At the hybrid DFT (HSE06) level, a (001) slab of Ti3MoC3 in Cmcm (6.4 Å film) shows a work function φ of 4.1 eV.
According to r²SCAN+SOC, a sheet of Lu2CAt2 in P-3m1 (1 layer) (remark: doubtful) has a work function φ of 3.8 eV.
At the DFT (PBEsol) level, a (110) slab of Co2Pt3 in I4/mmm (7.6 Å film) shows a work function φ of 5.3 eV.
At the DFT (r2SCAN) level, a (010) slab of La2NiAu2 in C2/m (6.0 Å film) shows a work function φ of 3.2 eV.